Calculated properties

orthorhombic Na2FeI4 [Amm2, No. 38]
functional: r2SCAN+U+rVV10
maximum magnetic moment on an individual atom: 3.60 μ_B
saturation magnetization: 0.00 T
E(lowest non-FM order) − E(FM): -14 meV per magnetic atom